Computed values

monoclinic La₂ZnPtO₆ (C2/m); r2SCAN meta-GGA; E_coh with spin-orbit coupling 5.59 eV atom⁻¹
Rb2OsCl4F2 (I4/mmm); r²SCAN+rVV10; E_coh with spin-orbit coupling 3.72 eV atom⁻¹